Computed values

Ga$_{3}$InP$_{3}$As (Amm2) / vdW-DF-cx / enthalpy of mixing ΔH$_{mix}$ from the Amm2 end members In$_{4}$P$_{3}$As and Ga$_{4}$P$_{3}$As: 34.04 meV atom⁻¹